The neutral V(Ta) defect (next to 8 Ta) in Nb3Ta10 in P-1, triclinic (in the tantalum-rich limit, using a cell of 26 atoms) was studied in MACE-MPA-0 (machine-learned potential), where its E_f equals 2.80 eV.